GGA-PBEsol predicts that N substituting for Se (site 1 of 5) in a sheet of Hf3TiS3Se5 (1 in 15) (remark: doubtful) has a work function of 5.86 eV.
HSE gives the (100) surface plane of NiFeHfSi2 in I-4m2 (7.4 Å thin film) (remark: doubtful) a work function of 4.50 eV.
GGA-PBEsol gives the (0001) surface of Co3Si2 in P-3m1 (9.3 Å film) a work function of 4.48 eV.
HSE gives a (100) film of Pt2ZnGa2 (about 14 Å thick (on the ordered crystal's own axes), with Al for the outermost Ga) a work function of 4.82 eV.
GGA-PBEsol predicts that the (10-10) surface plane of PdRhIr in P-3m1 (9.4 Å thin film) has a work function of 5.20 eV.
r2SCAN+SOC predicts that the (010) surface plane of Al2Ga4Ca3 in C2/m (6.6 Å thin film) has a work function of 3.69 eV.
GGA-PBEsol gives a (100) thin film of HfYSb (ca. 8 Å thick, in the ordered crystal's own setting, outermost Y sites occupied by Gd) a work function of 3.51 eV.
HSE gives the (100) surface of La3Ni2Ge2 in Immm (10.6 Å film) a work function of 3.10 eV.
HSE predicts that the (100) surface plane of Ni8Co3 in C2/m (3.8 Å thin film) (remark: doubtful) has a work function of 4.11 eV.
r2SCAN+SOC gives the (001) surface plane of PtLaGe2 in Cmcm (11.0 Å thin film) a work function of 3.87 eV.
HISS predicts that the (010) surface plane of ordered InP0.4Sb0.6 in Immm (11.5 Å thin film) has a work function of 4.50 eV.
vdW-DF-cx predicts that the (100) surface plane of Ti5Si in Cmmm (5.9 Å thin film) has a work function of 3.35 eV.
optB88-vdW gives the (001) surface plane of RuYO4 in P21/c (3.6 Å thin film) a work function of 4.78 eV.
HSE predicts that the (110) surface plane of Pt2BaSb2 in C2/m (14.3 Å thin film) has a work function of 3.86 eV.
GGA-PBEsol gives the (11-20) surface plane of NiCoFe2 in R3m (4.9 Å thin film) (remark: doubtful: the cells may differ in a second way, such as a distortion that only some of them made, so their differences needn't come from the stated change) a work function of 4.34 eV.
r2SCAN-L predicts that the (100) surface of Mg2IrZn2 in C2/c (9.1 Å film) has a work function of 2.76 eV.